First-principles data

Sc6Ru5Si (space group Cmmm), (010) facet, Sc2Ru2-terminated, with Sc2Ru2 beneath; r²SCAN; work function Φ 4.1 eV
Ba3Sc2O6 (space group I4/mmm), neutral barium vacancy defect, Wyckoff 4e, x = 0, y = 0, z = 0.18, barium-rich growth conditions; r²SCAN; defect formation energy (no ionic relaxation) 9.40 eV
Zn4BeS5 (space group I-4m2), fluorine at the sulfur position, Wyckoff site 2c, atomic coordinates 0, 0.5, 0.25; r2SCAN with HSE06 band edges; emission bandwidth at 300 K for hole capture by a center of charge -1 0.50 eV
Tb5Sb3 (space group P63/mcm), (10-11) facet, terminated by 2 Tb, with Sb beneath and, on the other side, Sb-terminated, with Tb beneath; r2SCAN+rVV10; average surface energy 1.27 J/m^2; average of the principal surface stresses (mean of both faces, tension positive) 1.2 N/m
YTiGe (space group P4/nmm), (001) facet, Y-terminated, with Ge beneath; r²SCAN; mean in-plane tensile surface stress 1.4 N/m
3C-silicon carbide, complex formed by nitrogen at the carbon position and a silicon vacancy defect; HSE06; ε(1+/0) − E_v 0.10 eV; donor ionization energy (1+/0) 2.13 eV; acceptor ionization energy (0/1−) 1.59 eV; E_c − ε(0/1−) 0.64 eV
Zr5Pt1.5Sb1.5 (space group P63/mcm), disordered solid solution; r²SCAN; cell volume per atom 21 Å³ per atom
ordered Cd0.2Zn0.8Se0.8S0.2 (space group Imm2), (010) facet, Zn-terminated, with Se, Se, Zn and CdS beneath; r²SCAN; mean in-plane tensile surface stress 0.1 N/m
MoSi2-type Au2Al (space group I4/mmm), (110) facet, Au2Al-terminated, with Au2Al beneath; r²SCAN; surface energy 0.8 J/m^2
Dy(SeO3)Cl (space group Pnma), neutral Se vacancy, Se-rich; r²SCAN; defect formation energy 5.7 eV
Mg2Ir5GaB2 (space group P4/mbm), neutral iridium vacancy defect, Wyckoff 8j, x = 0.07, y = 0.21, z = 0.5, iridium-rich growth; r²SCAN; defect formation energy 2.0 eV
LiBa2ReN4 (space group P21/m), Mg on Li's site; HSE06; ε(1+/0) − E_v 2.77 eV; donor ionization energy (1+/0) 0.05 eV
Ag2ZnF5 (space group Cc), (100) surface, ending in half a plane of F over Ag; r²SCAN; work function Φ 7.3 eV
ScFe6Ge6 (space group P6/mmm), (10-10) facet, ScFe2Ge2-terminated, with 2 Ge beneath; r²SCAN; work function Φ 4.1 eV
MgO (magnesium oxide), complex formed by nitrogen at the oxygen position and sodium at the magnesium position; r²SCAN; association energy (> 0 is attractive) for (N_O-Na_Mg)^{0} formed from N_O^{1+} + Na_Mg^{1-} 0.66 eV; association energy (> 0 is attractive) for (N_O-Na_Mg)^{1-} formed from N_O^{0} + Na_Mg^{1-} 0.13 eV; association energy (> 0 is attractive) for (N_O-Na_Mg)^{2-} formed from N_O^{1-} + Na_Mg^{1-} -0.92 eV
normal spinel Mg2TiO4 (space group Fd-3m), Nb on Ti's site; DD-RSH-CAM; ε(1+/0) − E_v 5.66 eV; donor ionization energy (1+/0) 2.64 eV; acceptor ionization energy (0/1−) 6.78 eV; E_c − ε(0/1−) 1.52 eV
rock-salt hafnium carbide (space group Fm-3m), (110) facet, HfC-terminated, with HfC beneath; r²SCAN; surface energy 3.9 J/m^2; vs expt.: HfC (phase not stated): mean surface energy = 1.825 J/m² (1773 K, multiphase equilibrium)
MgS2O7 (space group P-1), (010) surface, ending in half a plane of Mg over O; r²SCAN; surface energy 0.5 J/m^2
RbTiBr3 (space group P-1), (010) surface, ending in RbBr over 2 Br; r2SCAN+U+rVV10; surface energy 0.2 J/m^2
Er6CoBr10 (space group P-1), (001) facet, Br-terminated, with Br and Br beneath, from the bulk band edges; r2SCAN+rVV10 (remark: 4f levels left out); electron affinity χ 3.8 eV
YWB4 (space group Pbam), (211) facet, YWB4-terminated, with YWB4 beneath; r²SCAN; theoretical band gap at the surface 0.00 eV
Ag3VSe3S (space group R3m), vanadium vacancy defect; r2SCAN+rVV10 with HSE06 band edges; number of unpaired electrons (q = +1) 0.00; number of unpaired electrons (q = -1) 0.00; number of unpaired electrons (q = -2) 1; number of unpaired electrons (q = -3) 0.00; number of unpaired electrons (q = -4) 1
AlPS4 (aluminum thiophosphate) (space group P-42c), sulfur antisite on the aluminum site; HSE06; ε(1+/0) − E_v 0.82 eV; donor ionization energy (1+/0) 2.90 eV; acceptor ionization energy (0/1−) 1.20 eV; E_c − ε(0/1−) 2.52 eV
Sc2AlSi2 (space group P4/mbm), (100) surface, ending in half a plane of Al over Si; r²SCAN; vertical relaxation of surface aluminum (negative towards the centre of the slab) -0.14 Å